Q: What does DFT (r2SCAN) give for Sn on Zn's site in MgZn3Se4 (P-43m) (an ordered alloy)?
A: The distance from the Sn atom to its nearest neighbour, Se (charge +2) is 2.55 Å and the displacement of the Sn atom from the lattice site (charge +2) is 0.01 Å.